Nb2AlN (P63/mmc) / DFT-r2SCAN / atomic volume: 14 Å³/atom
BaZr(BO3)2 (R-3) / DFT-r2SCAN / shear modulus G: 41 GPa / tensile modulus: 108 GPa